{"formula": "amorphous Ga2O3", "case": "O atom (bonded to 3 Ga; 2.23 Å from the defect) at an O vacancy with one H 2.3 Å away (charge -1; as H on metal; the missing O was bonded to 3 Ga; the metals nearest to the vacant site are Ga at 1.0 Å, Ga at 1.7 Å, Ga at 3.0 Å, Ga at 3.5 Å and Ga at 3.6 Å)", "xc": "r2SCAN meta-GGA", "remark": "such values missed their lab check; a learned potential made the glass; metals trap two of the electrons; includes a lasting rearrangement of the glass; the sign means little, as η is near 1", "¹⁷O quadrupolar coupling constant C_Q [MHz]": 3.84, "quadrupole asymmetry parameter η": 1}